Calculated properties

* Sb2S2Te, two-dimensional crystal: rev-vdW-DF2 electron affinity 5.0 eV
* CaMgSbI, two-dimensional crystal, bilayer, 180° twist, I on top of I: r2SCAN electron affinity 3.5 eV
* germanium monophosphide, two-dimensional crystal, bilayer, 0° twist, P atop Ge: LDA electron affinity 5.0 eV
* Sb2SSe2, two-dimensional crystal, bilayer, 0° twist, Se atop S: HSE03 electron affinity 4.9 eV
* boron monoselenide, two-dimensional crystal, two monolayers stacked with a 180° twist, selenium over hollow sites: mBEEF electron affinity 3.0 eV
* Te2Se, two-dimensional crystal, parallel bilayer, Te-on-Te stacking: mTASK (remark: doubtful: a label or description may not fit the structure that was computed) electron affinity 4.9 eV
* GaAlSeS, two-dimensional crystal, double layer, interlayer rotation 180°, Se at the S top site: rVV10 (remark: doubtful) electron affinity 3.6 eV
* PbAt2, two-dimensional crystal, bilayer, one layer rotated by 180°, At over deeper-lying At: HSE06 electron affinity 3.8 eV